According to HSE06, with the vacuum from r²SCAN+rVV10, a (010) slab of gallium tin sulfide (Ga2SnS5) (space group Imm2, #44) has a HSE06 ionisation potential (IP) of 6.14 eV and an E_vac − E_C (HSE06) of 3.72 eV. According to HSE06, with the vacuum from r²SCAN+rVV10, a (110)-oriented GaInO6Te surface (space group P42nm, #102) has a HSE06 ionisation potential (IP) of 9.09 eV and an EA (HSE06, most stable surface) of 6.13 eV.